Calculated properties

[PBEsol] MnCoNi₂ (Pmmm), (001) in-plane biaxial strain of +1.5%: volume = 10.9 Å³ per atom
[r²SCAN] ScIn₂BN₄ (R3m): electron effective mass = 0.13 m_e
[PBEsol] Fr₃KBr₄ (Cmmm), [010] axis strained uniaxially by +1.5% (remark: doubtful): hole effective mass (harmonic mean over directions) = 1.206 m_e
[SevenNet-0 (machine-learned potential)] BeCu₂PbS₄ (I4̄2m): bulk modulus B0 = 76 GPa
[r2SCAN+rVV10] Mn₃Ir (P6₃/mmc): DOS within ~0.2 eV of EF = 1.031 states/eV per atom
[SevenNet-0 (machine-learned potential)] Sr₂ZrTiO₆ (C2/m) (remark: without LO-TO splitting): highest Γ-point phonon frequency = 778 cm⁻¹
[PBEsol] TiNi₂Pt (P4/mmm), (001) in-plane biaxial strain of +3%: calculated electronic band gap = 0.00 eV
[r2SCAN50] WO₃ (P6₃22): calculated electronic band gap = 5.34 eV [expt.: WO3 (P21/c): band gap = 2.8 eV (approximate)]
[SCAN+rVV10] LiGe₂ (R3̄m), [0001] axis strained uniaxially by +1%: DOS within ~0.2 eV of EF = 0.339 states/eV per atom, average Fermi velocity = 7.014 10⁵ m/s
[PBEsol] FeCo2Pt5 (Imma): net magnetization = 1.07 μB per atom
[HSE06] Ru₂As₃P (Pm): calculated electronic band gap = 0.85 eV
[HSE06] URh₂Si₂ (I4/mmm), (110) biaxial strain, ε∥ = +3.6%, ε⊥ = 0: DOS within ~0.4 eV of EF = 0.307 states/eV per atom, largest atomic spin magnetic moment = 2.287 Bohr magnetons [expt.: unstrained URh2Si2 (ThCr2Si2 type, I4/mmm): ordered moment = 2 μB (for U)]
[r2SCAN+SOC] K₂NiCl₅ (I4mm), in the Rb₂NiCl₅ lattice: largest atomic spin magnetic moment = 0.843 Bohr magnetons, largest orbital moment magnitude on any atom = 0.020 Bohr magnetons
[HSE06] TiSnPtSe₆ (Cm): calculated electronic band gap = 1.19 eV
[HSE06] WAg5Zn4 (P4/mmm): E_form = 0.15 eV/atom
[mBEEF] PbGeAs2 (I-42d) (remark: doubtful: it relaxed to a cell whose proportions differ from the given one's by over 8%): volume = 27.4 Å³ per atom
[r²SCAN] Cu₂FeAlO₄ (P3̄1m): calculated electronic band gap = 0.33 eV
[WC] Zn₄SSe₂Te (Pmm2), 4 GPa: volume = 22.1 Å³ per atom
[TASK] Li2TlAsS4 (I-42m): calculated minimum direct energy gap = 2.457 eV
[SevenNet-0 (machine-learned potential)] ZrNbMn₂ (P4/mmm): volume = 15.2 Å³ per atom
[r²SCAN] In3BP3As (P3m1): E_form = -0.03 eV/atom
[PBEsol] Sc2Rh4ZnIn (R-3m): bulk modulus B0 = 170 GPa
[PBEsol] rocksaline MgMoN₂, uniaxially strained by +1% along [112̄0], zero transverse strain: hole effective mass (harmonic mean over directions) = 0.408 m_e, strain energy per atom = 1.436 meV per atom, uniaxial stress (tension positive) = 5.436 GPa
[WC] Li₂HfSSe₂ (C2/m) (remark: doubtful): electron effective mass = 0.73 m_e